* gas-phase dissociation ZrCp(OH)⁻ → ZrCp + OH⁻: ωB97M-V//ωB97X-D3(BJ) (remark: not checked against measurements; a ground state's spin is unsure) dissociation energy at 0 K 4.17 eV
* Al(CH3)F(ads) → AlF(ads) + CH3(ads) on RuAl(100) with Al termination: optB88-vdW//rev-vdW-DF2 (remark: this method puts whole depositions too far uphill) reaction energy (each species adsorbed separately) 0.39 eV
* diamond cubic silicon (Fd-3m, cubic), B at a substitutional site paired with Pt at a substitutional site (BSi–PtSi), charge 0, spin 1/2, about C3v symmetry, nucleus: Si with 1 B at 2.07 Å and 3 Si at 2.38 to 2.40 Å, 2.07 Å from the atom with the most spin, mean of 3 alike: HSE (remark: rough, as it's sensitive to the k-mesh; the isotropic part lacks core polarization) isotropic ²⁹Si hyperfine coupling a 14.6 MHz, axial ²⁹Si hyperfine coupling b (A∥ = a + 2b) 0.64 MHz
* dissociative electron capture by gaseous CrCl3 to give CrCl2⁻ and atomic chlorine: PBE0-D3(BJ)//ωB97X-D3(BJ) (remark: not checked against measurements) thermochemical threshold energy at 0 K 0.37 eV
* alpha-quartz silica (P3_221, trigonal), As substitutional on Si paired with a B substitutional on Si (AsSi–BSi), charge +1, spin 1/2, about C1 symmetry, nucleus: O with 1 B at 1.49 Å and 1 Si at 1.70 Å, with the most spin: HSE (remark: HSE06, which gave the structure, may spread the hole too far) net p spin on the atom (in its PAW sphere) 0.471 electrons
* monoclinic HfO2 (P21/c), interstitial B, charge +3, C1 symmetry, local vibrational mode: the 3rd highest of 3, mostly of atoms other than the defect's B: HSE06 at r²SCAN's lattice (remark: its lab check passed, but had no case like this; the structure may be metastable in r2SCAN; may lie within the host's longitudinal optical band) harmonic wavenumber 872 cm-1
* clean W(110), reaction Mo(CO)6 → Mo(CO)6* (between the inhibitors) at a full inhibitor layer of (dimethylamino)trimethylsilane (bound by SiMe3(NMe2) → SiC5H14N* + ½ H2; 2.0 per nm²), A = 1.48 nm², P = 10 Pa: transition-state theory on optB88-vdW//r²SCAN+rVV10 (remark: not checked against measurements; from a constrained structure, not a true saddle; the inhibitors move aside, over an unknown barrier; the top may be a constrained point on the way into the layer; with estimated vibrations) log10 of the rate constant of the reaction from the adsorbed state in s⁻¹ (250 °C) 8.7
* clean anatase TiO2(101), O atom (bonded to H and C, and to Ti of the surface) of intact adsorbed MeOH, θ = 0.86 nm⁻²: HSE06 ΔSCF on r²SCAN+rVV10 geometries (remark: not checked against measurements) core-level O 1s binding-energy shift (relative to O bonded to H and C in gaseous MeOH) 0.19 eV
* self-trapped holes (a peroxide at charge +2) in amorphous In-Ga oxide (In:Ga = 3:1), on atoms within a few Å of an O site at the top of the valence band, originally bonded to Ga at 2.03 Å, In at 2.08 Å, In at 2.08 Å, Fermi level at the conduction band minimum, against the perfect film: HSE (remark: a learned potential made the glass; not checked against measurements, and a related check on crystals missed; a single hole may be bound too weakly; one site in one model) formation energy (charge +1) 1.53 eV
* reaction O2* → 2 O* on Ru(0001) precovered with 1.3 dmbd per nm², 1.59 nm² cell, dmbd: 2,3-dimethylbutadiene: harmonic transition-state theory on r²SCAN+rVV10//rev-vdW-DF2 (remark: the same calculation in rev-vdW-DF2 missed its lab check on clean surfaces' barriers; an adsorbed state may be short-lived) log10 of the forward rate constant in s⁻¹ (200 °C) 12.5, log10 of the forward rate constant in s⁻¹ (300 °C) 12.6, log10 of the forward rate constant in s⁻¹ (400 °C) 12.7
* cubic silicon carbide (SiC) (F-43m, cubic), CTB on (111), rotation twin, 3% tensile strain normal to the plane, including the work done against that constant stress: PBEsol on r²SCAN geometries (remark: not checked against measurements) fault energy -24.6 mJ/m²
* ferroelectric orthorhombic (Pca2_1) Hf0.5Zr0.5O2 with 1.56% uncompensated oxygen vacancies (per O site), (111) film, in-plane biaxial strain 0%, a single quasi-random Hf16Zr16O63 configuration: r²SCAN+rVV10 mean Born effective charge of Hf 5.29 e, mean Born effective charge of Zr 5.21 e, mean Born effective charge of O -2.67 e
* cubic cobalt disilicide (CoSi2) (Fm-3m, cubic), Mn at an interstitial site (Mn(i)): PBEsol + defect scattering theory (remark: not checked against measurements; the functionals differ widely) residual resistivity in the dilute limit 10.3 μΩ cm per at.%
* a-In–Ga–Zn–O with cation ratio In:Ga:Zn = 2:1:1, O atom (bonded to 2 In and 1 Ga at 1.81 to 2.13 Å), defect-free, melt-quenched sample 5: LAK on r²SCAN geometries (remark: such values missed their lab check; a learned potential made the glass) quadrupole coupling C_Q of ¹⁷O 4.69 MHz
* the fourth intermediate in the aqueous cleavage of the Si-N bond of Si(NH2)2F-NH2 (a cluster model of silicon nitride) by OH⁻, 3 further explicit waters, etchant at 1 mol/L, associative path; at this point: adduct: ωB97M-V/SMD//B3LYP-D4 Si-N Wiberg bond order (bond to the leaving group) 0.31, intrinsic atomic orbital charge on the central Si 1.78 e, intrinsic atomic orbital charge on the leaving N -0.78 e, Si-O Wiberg bond order (new bond) 0.88
* hexagonal K-Au-In compound KAu4In6 (P-6m2, hexagonal), r²SCAN geometry: LAK + Boltzmann transport with a constant mean free path (remark: the same calculation in r2SCAN missed its lab check) ordinary weak-field Hall coefficient at 295 K (negative if electron-like) (field along a) 1.65 ×10⁻¹⁰ m³/C, ordinary weak-field Hall coefficient at 295 K (negative if electron-like) (field along c) 6.39 ×10⁻¹⁰ m³/C, ordinary weak-field Hall coefficient at 295 K (negative if electron-like) (averaged over directions) 3.23 ×10⁻¹⁰ m³/C